When rhombohedral La8As4P3S (R-3m) is calculated with r²SCAN+rVV10, the mean interband ε2 from 800 to 2500 nm is 1.7.

We ran DFT-r2SCAN on tetragonal Ta4VSi3 (I4/mcm) and found that its mean interband ε2 from 800 to 2500 nm is 39.

We ran DFT-r2SCAN on tetragonal TiTaRhPt (I-4m2) and found that its mean interband ε2 from 800 to 2500 nm is 43.

When trigonal Pd4Cu2Zn3 (P-3m1) is calculated with DFT-r2SCAN, the mean interband ε2 from 800 to 2500 nm is 30.

We ran DFT-r2SCAN on Sc4Co2CuGa (R-3m) and found that its mean interband ε2 from 800 to 2500 nm is 30.

We ran DFT-r2SCAN on orthorhombic LiCu2O3 (Pmmn) and found that its mean interband ε2 from 800 to 2500 nm is 4.4.

When tetragonal VFeCo (I4mm) is calculated with DFT-r2SCAN, the mean interband ε2 from 800 to 2500 nm is 28.

We ran r²SCAN+rVV10 on TiAs2Te6 (C2/m) and found that its mean interband ε2 from 800 to 2500 nm is 30.